Simulation summary

compound, symmetry, method, worst-axis resistivity scaling figure of merit ρ0 × λ [×10⁻¹⁶ Ω m²]
La2In8Sn intermetallic, #123, r2SCAN, 18.7
Ti2CSe, #194, r2SCAN, 35.2